monoclinic HfO$_{2}$, Ru$_\text{Hf}$, charge -3, spin 1/2, about C1 symmetry, nucleus: O with 3 Hf at 2.04 to 2.13 Å, 3.14 Å from the atom with the most spin
functional: r²SCAN on HSE06 geometries
remark: this charge is never the stable one
local spin population from Voronoi analysis: 0.005 electrons

beta-Si$_{3}$N$_{4}$, Pt$_\text{Si}$, charge -1, spin 1/2, about C1 symmetry, nucleus: Si with 4 N at 1.65 to 1.75 Å, 3.09 Å from the atom with the most spin
functional: DD-PBE0 on HSE06 geometries
local spin population from Voronoi analysis: 0.002 electrons